We ran TPSS on cubic lead hafnate [Pm-3m, #221] and found that its me* is 0.26 m_e. We ran DFT-PBEsol on Cd2MgS4Zn [P3m1, #156] and found that its me* is 0.17 m_e. We ran DFT-PBEsol on InO6Sr2V [Fm-3m, #225] (+1.5% shear deformation between [110] and [001]) (remark: doubtful) and found that its me* is 2.08 m_e. We ran DFT-PBEsol on GeHfO8Zr2 [P-4m2, #115] and found that its me* is 0.34 m_e. We ran DFT-PBE on ordered MnTe0.75Se0.25 [R-3m, #166] and found that its me* is 0.25 m_e. We ran DFT-PBEsol on Ba3Zr2O7 [I4/mmm] and found that its me* is 0.51 m_e. When CsCl-type CsAu [Pm-3m] (at 4 GPa) is calculated with DFT-r2SCAN, the me* is 0.21 m_e. When GaAl5P3As3 [P3m1] (-2% biaxial strain in the (0001) plane) is calculated with r²SCAN+rVV10, the me* is 0.32 m_e. We ran DFT-r2SCAN on Ga2InN5Sc2 [Immm, #71] (same cell size and shape as Sc2InAl2N5) and found that its me* is 0.54 m_e. We ran RPBE on Na6OS5 [P31m, #157] ((0001) in-plane biaxial strain of +2.4%) and found that its me* is 0.36 m_e. When ordered Mg0.375Zn0.625O [P3m1, #156] (+2% strain applied along the [1-100] axis) is calculated with DFT-PBEsol, the me* is 0.24 m_e. When ordered Hf0.25Zr0.75O2 [P-4m2, #115] is calculated with DFT-r2SCAN, the me* is 0.86 m_e. We ran DFT-PBEsol on a sheet of In4Ga2Se5S (+0.75% biaxial strain in its plane) and found that its me* is 0.18 m_e. When Hf3N2O3 [Cmcm, #63] (at 2 gigapascals) is calculated with rSCAN (remark: doubtful: the result may have an error that comes from the set-up or the analysis), the me* is 1.27 m_e. When Y2In3N5 [Immm] is calculated with DFT-r2SCAN, the me* is 0.10 m_e. We ran DFT-PBEsol on BST50 (BaSrTi2O6) [Pm, #6] ((100) in-plane biaxial strain of -1.6%) and found that its me* is 0.56 m_e. We ran DFT-PBEsol on ordered Ge0.1Si0.9 [Cm, #8] (at 6 gigapascals) (remark: doubtful) and found that its me* is 0.25 m_e. We ran rev-vdW-DF2 on Mo2S4Se2W [P3m1, #156] (under uniaxial strain of +2.25% in the [1-100] direction, other dimensions fixed) and found that its me* is 0.63 m_e. We ran GLLB-SC on ordered In0.5Al0.5As [P3m1, #156] (+3.6% strain applied along the [0001] axis) and found that its me* is 0.06 m_e. When HfPtSi [F-43m] is calculated with DFT-PBE, the me* is 1.03 m_e. We ran DFT-r2SCAN on copper(I) vanadate (Cu3VO4) [I-42m, #121] and found that its me* is 0.59 m_e. We ran RPBE+U on O6Si2Ti [C222, #21] (remark: doubtful) and found that its me* is 3.84 m_e. When CaO6SrZr2 [P4/mmm, #123] is calculated with PW91, the me* is 0.48 m_e. When MgPbS2 [R-3m, #166] is calculated with AM05, the me* is 0.30 m_e.